adsorbate-free Ir(111), surface Ir atom (bonded to 9 Ir, and to In of the adsorbate; level with the adsorbate-free surface's top heavy atom; one of 3 alike) beside reacted InCl3 (split into Cl2In (on Ir) and Cl (on Ir)), adsorption density 0.98 nm⁻²
functional: RPBE ΔSCF on r²SCAN+rVV10 geometries
remark: its lab check passed, but had no case like this; other products may be lower
E_B(Ir 4f7/2) (E_F = 0, calibrated to one experimental line): 60.32 eV
Ir 4f7/2 CLS relative to the substrate component: -0.48 eV